{"formula": "In4Au3La", "sg": "#166", "xc": "DFT (r2SCAN)", "net spin moment [Bohr magnetons per atom]": 0.00}
{"formula": "W2PbBaO8", "sg": "#119", "xc": "DFT (r2SCAN)", "net spin moment [Bohr magnetons per atom]": 0.00}
{"formula": "K2BaNi2P2", "sg": "C2/m", "xc": "r2SCAN+rVV10", "net spin moment [Bohr magnetons per atom]": 0.00}
{"formula": "PaSrN2", "sg": "#166", "xc": "DFT (r2SCAN)", "net spin moment [Bohr magnetons per atom]": 0.00}
{"formula": "AgHg2Te2I", "sg": "Imm2", "xc": "HSE06+D3", "net spin moment [Bohr magnetons per atom]": 0.00}
{"formula": "NaB3O5", "sg": "I-42d", "xc": "DFT (r2SCAN)", "net spin moment [Bohr magnetons per atom]": 0.00}
{"formula": "Zn3CdPdPr", "sg": "#160", "xc": "DFT (r2SCAN)", "remark": "4f moments left out", "net spin moment [Bohr magnetons per atom]": 0.00}
{"formula": "SnRb4Si2Te6", "sg": "#5", "xc": "DFT (r2SCAN)", "net spin moment [Bohr magnetons per atom]": 0.00}